{"compound": "GeSi3", "space_group": "P-4m2", "system": "Ca on Ge's site, an ordered alloy", "method": "DD-RSH-CAM", "remark": "this charge state isn't settled", "dNN(Ca–Si) at q = -2 [Å]": 2.81, "off-center displacement of Ca (charge state -2) [Å]": 1.02}